Bis(cyclopentadienyl)dihydridomolybdenum adsorbed on a full inhibitor layer of (dimethylamino)trimethylsilane (bound by SiMe3(NMe2) → SiC5H14N* + ½ H2; 2.0 per nm²), less one molecule per cell, on bare Mo(110) (1.54 nm² cell, gas at 10 Pa) was studied in transition-state theory on optB88-vdW//r2SCAN+rVV10 (remark: not checked against measurements; with estimated vibrations), where its log10 of the equilibrium site occupancy (fraction of sites) by the intact molecule at 250 °C, neglecting reactions equals 0.0.
Mo(CO)6 adsorbed on a full inhibitor layer of pyrrole (bound by pyrrole → C4H4N* + ½ H2; 4.7 per nm²), less one molecule per cell, on clean tungsten (110) surface (1.48 nm² cell, gas at 10 Pa) was studied in transition-state theory on optB88-vdW//r2SCAN+rVV10 (remark: not checked against measurements; with estimated vibrations), where its log10 of the equilibrium site occupancy (fraction of sites) by the intact molecule at 250 °C, neglecting reactions equals -5.5.
MoOCl4 adsorbed on a full inhibitor layer of ethanol (bound by EtOH + OH* → C2H5O* + H2O; 5.4 per nm²), less one molecule per cell, on amorphous Al2O3 with 7.2 OH per nm² (1.11 nm² cell, gas at 10 Pa) was studied in transition-state theory on optB88-vdW//r2SCAN+rVV10 (remark: not checked against measurements; one patch of a glass that a learned potential made; the slab has a lower form; with estimated vibrations), where its log10 of the equilibrium site occupancy (fraction of sites) by the intact molecule at 400 °C, neglecting reactions equals -5.7.
Within transition-state theory on rev-vdW-DF2//r2SCAN+rVV10, TaCl5 adsorbed on a full inhibitor layer of aniline (bound by aniline → C6H6N* + ½ H2; 1.9 per nm²) on bare Ru(0001) (1.57 nm² cell, gas at 10 Pa) (remark: not checked against measurements; the inhibitors move aside, over an unknown barrier; with estimated vibrations) is found to have a log10 of the equilibrium site occupancy (fraction of sites) by the intact molecule at 400 °C, neglecting reactions of 0.0.
Within transition-state theory on HSE06-D3(BJ)//r2SCAN+rVV10, butyltrihydroxysilane adsorbed on methylated amorphous SiO2 with 2.8 Si-CH3/nm² and 1.4 OH/nm² (model of SiOCH) (1.45 nm² cell, gas at 10 Pa) (remark: not checked against measurements; one patch of a glass that a learned potential made; the slab may have a lower form) is found to have a log10 of the equilibrium site occupancy (fraction of sites) by the intact molecule at 250 °C, neglecting reactions of -4.7.
Within transition-state theory on optB88-vdW//r2SCAN+rVV10, tetrakis(tert-butoxo)hafnium adsorbed on a full inhibitor layer of acetylacetone (enol) (bound by Hacac + NH2* → C5H7O2* + NH3; 3.4 per nm²), less one molecule per cell, on a-Si3N4 slab terminated by NH2 (4.3 nm⁻²) and NH (4.3 nm⁻²) (1.16 nm² cell, gas at 10 Pa) (remark: not checked against measurements; crowded by its periodic images; one patch of a glass that a learned potential made; the slab has a lower form; with estimated vibrations) is found to have a log10 of the equilibrium site occupancy (fraction of sites) by the intact molecule at 250 °C, neglecting reactions of -3.3.
Within transition-state theory on ωB97M-V//r2SCAN+rVV10, aniline adsorbed on (001)-oriented monoclinic HfO2 with an aminated surface of 3.8 NH2 bridges and 3.8 OH bridges per nm² (1.06 nm² cell, gas at 10 Pa) (remark: not checked against measurements; the slab has a lower form) is found to have a log10 of the equilibrium site occupancy (fraction of sites) by the intact molecule at 250 °C, neglecting reactions of -4.0.
Tricarbonyl(2,3-dimethylbutadiene)ruthenium adsorbed on a full inhibitor layer of butanal (bound by butanal → C4H7O* + ½ H2; 5.6 per nm²), less one molecule per cell, on TiN(100) (clean surface) (1.78 nm² cell, gas at 10 Pa) was studied in transition-state theory on r2SCAN+rVV10 (remark: not checked against measurements; its electronic state is in doubt; with estimated vibrations), where its log10 of the equilibrium site occupancy (fraction of sites) by the intact molecule at 250 °C, neglecting reactions equals -9.3.